Calculated properties

r2SCAN+rVV10//rev-vdW-DF2 predicts that the reaction HI* → H* + I* on Ru(0001) precovered with 1.3 dmpd per nm² (1.59 nm² cell, dmpd: 2,4-dimethylpentadienyl) (remark: not checked against measurements; an adsorbed state may be short-lived) has a reaction energy at infinite separation of the adsorbed species of -2.47 eV.
a mean-field microkinetic model on RPBE//rev-vdW-DF2 (worse than guessing on published processes) gives WSi2 thermal ALD with alternating W(C6H6)2 and SiH3CH3 pulses, W(C6H6)2 first, on Si-terminated tetragonal WSi2(112) (doses: 10 Pa for 2 s then 100 Pa for 10 s, with 5 s purges) (remark: this model missed its lab check; the model has no sink for the precursor's carbon, so any that stays limits growth; saturation is unsure, as dense layers rebuild the surface; no growth of WSi2, with solid SiC favoured; that may be false, as this functional puts deposition too far uphill) a net Si deposition per ALD cycle at 400 °C of 0.0081 atoms/nm² and a net W deposition per ALD cycle at 400 °C of 0.00 atoms/nm².
PBEsol ΔSCF on r2SCAN+rVV10 geometries predicts that a surface Ge atom (bonded to 3 Ge, and to N of the adsorbate; 0.6 Å below the adsorbate-free surface's top heavy atom) beside the adsorbed product of the step SiH(NMe2)3 → SiH(NMe2)2* + NMe2* on bare Ge(100), with buckled dimers (p(2×2)) (coverage 0.78 per nm²) (remark: its lab check passed, but had no case like this; a 3p hole stands in for the 3d one; the product may have lower forms) has a Ge 3d5/2 BE (vs. E_vac of the adsorbate-free surface, one-point calibration to experiment) of 34.21 eV and an EB(Ge 3d5/2) − EB(substrate Ge 3d5/2) of 0.39 eV.
r2SCAN molecular dynamics gives one impact of a neutral 50 eV Ar atom on bare α-quartz SiO2(0001), closed by siloxane bridges (normal incidence, impact line 1.66 Å from a top O atom and 1.59 Å from another O atom 0.2 Å below the top, slab at 0 K) (remark: one trajectory, not a mean) a maximum depth d_max of Ar below the topmost host atom (negative above it) of 4.46 angstrom, a projectile–O distance of closest approach of 1.64 angstrom and a projectile–Si distance of closest approach of 1.70 angstrom.
PBEsol on HSE06 geometries predicts that interstitial Rh in α-Al2O3 in R-3c (charge +2, spin 1/2, about Ci symmetry, nucleus: Al with 6 O at 1.81 to 2.08 Å, 2.86 Å from the atom with the most spin, mean of 2 alike) (remark: the isotropic part lacks core polarization) has a ²⁷Al isotropic hyperfine coupling constant of -1.55 MHz and an axial part b of the aluminum-27 hyperfine interaction (A∥ = A_iso + 2b) of 0.61 MHz.
LAK on r2SCAN geometries gives a Ga atom (bonded to 4 O; to 5 O without the defect; 3.61 Å from the defect) at an O vacancy with one H 2.5 Å away (charge -1; as H on metal; the missing O was bonded to 3 Ga; the metals nearest to the vacant site are Ga at 1.1 Å, Ga at 1.6 Å, Ga at 2.5 Å, Ga at 3.1 Å and Ga at 3.4 Å) in non-crystalline Ga2O3 (remark: such values missed their lab check; a learned potential made the glass; metals trap two of the electrons) a C_Q(⁷¹Ga) of 11.3 MHz.
DD-PBE0 on HSE06 geometries predicts that a pair made of a Sr substitutional on Zr and a N substitutional on O in baddeleyite (ZrO2) (charge +2, spin 1/2, on the O site with 3 Zr at a mean 2.09 Å, about C1 symmetry, nucleus: Zr with 6 O at 2.07 to 2.20 Å and 1 N at 2.41 Å, 2.41 Å from the atom with the most spin) has a ⁹¹Zr nuclear quadrupole coupling constant (NQCC) of -46.5 MHz and a N↑ − N↓ in the atom's Voronoi cell of -0.004 electrons.
r2SCAN+rVV10 gives BF3 adsorbed on bare rutile SnO2(110) (coverage 0.78 per nm², intact) (remark: at best metastable, as a reacted form is lower in r2SCAN+rVV10) a shortest interfacial F-Sn bond, adsorbate F to substrate Sn of 2.20 angstrom, a shortest interfacial B-O bond, adsorbate B to substrate O of 1.53 angstrom and a maximum change in B–F bond length upon adsorption of 0.141 angstrom.
PBEsol on rescaled r2SCAN geometries gives decohesion at a (100) layer of scandium atoms substituting for molybdenum in Mo in Im-3m (Sc areal density 2.52 nm⁻², i.e. 1 per 4 in-plane primitive cells, uncharged cell, interlayer spacing 1.58 Å at the cut) (remark: not checked against measurements; may be of another magnetic state) a relaxed cleavage energy (sum over both faces) of 6.41 J/m^2.
r2SCAN-D4//ωB97X-D3(BJ) predicts that the homogeneous gas reaction in which Mo(CH2CHCHCH2)2 oxidatively adds SiH4 to afford MoH(CH2CHCHCH2)2(SiH3) (remark: the same calculation in ωB97M-V missed its lab check on transition metals' reaction enthalpies; the bond is only partly broken in the product) has a 298 K reaction enthalpy of -146.6 kJ/mol.
B3LYP-D4/C-PCM gives the aqueous cleavage of the Si-O bond of Si(OH)3-OTi(OH)3 (a cluster model of a silicate of Ti) by water (helped by H3PO4) (3 further explicit waters, etchant at 1 mol/L, associative path) (remark: this method missed its lab check; the metal has fewer neighbors than in many solids, so may react far more easily than its film; the metal may hold too few waters; forms with a further bridge, which can be much lower, were left out) a free energy rise between the two structures that determine the ωB97M-V barrier (25 °C) of 87.8 kJ/mol.
RPBE on rescaled rev-vdW-DF2 geometries predicts that O migration (outward) at NbSi2(10-12) (Si termination) (oxygen overlayer of 9.8 atoms/nm² (10 per cell), most loosely bound atom migrating from its most stable interstitial site in the top 2.15 Å to its most stable adsorption site, others left adsorbed) (remark: not checked against measurements; the layer reconstructs the surface, and other reconstructions may be lower; metastable, as a structure with another adatom moved lies lower; the saddle leads to a state with another adatom moved; not the effective barrier, as the route passes a lower minimum that would trap the atom) has a transition-state energy relative to the initial state, excluding zero-point energy of 1.77 eV.
HSE06 gives a pair made of a N vacancy and a Hf substitutional on Si in β-Si3N4 (charge -2, spin 1/2, on the N site with 3 Si at a mean 1.74 Å, about Cs symmetry, nucleus: Hf with 3 N at 2.06 to 2.07 Å, part of the defect and with the most spin) a N↑ − N↓ in the atom's Voronoi cell of 0.458 electrons, an integrated s spin density inside the atomic PAW sphere of 0.002 electrons, a l = 1 component of the spin population in the atom's PAW sphere of 0.010 electrons and an atomic d spin population ρd (PAW sphere) of 0.302 electrons.
r2SCAN with semicore states gives an O atom (bonded to 2 In and 2 Ga at 1.91 to 2.32 Å) in indium gallium oxide (amorphous, 2 In per 1 Ga) (defect-free quenched configuration #7) (remark: such values missed their lab check; a learned potential made the glass) a ¹⁷O C_Q of 2.70 MHz.
DD-RSH-CAM gives the W interstitial in luzonite Ga0.75Al0.25As (alloy with ordered site occupancies) (remark: a lower state may be missing; spin-orbit coupling matters here, and is left out; less sure for a partly filled d or f shell; this method missed its lab check) an ε(2+/+) − Ev of 0.52 eV, an Ec − ε(2+/+) of 1.37 eV, an ε(+/0) − Ev of 0.98 eV and an Ec − ε(+/0) of 0.91 eV.
harmonic transition-state theory on rev-vdW-DF2 predicts that CF3C(O)CC(CF3)O loss from adsorbed Cu(CF3C(O)CC(CF3)O) to give Cu* + CF3C(O)CC(CF3)O* on Al/Cu-terminated η2-CuAl(001) (b < c < a setting) (remark: this method missed its lab check on barriers; an earlier saddle may be higher) has a log₁₀ of the forward rate constant kf (s⁻¹) at 200 °C of 10.3, a log₁₀ of the forward rate constant kf (s⁻¹) at 300 °C of 10.6, a log₁₀ of the forward rate constant kf (s⁻¹) at 400 °C of 10.9 and a common logarithm of the rate constant of the back reaction in s⁻¹ per site, at 300 °C and unit coverages of 9.0.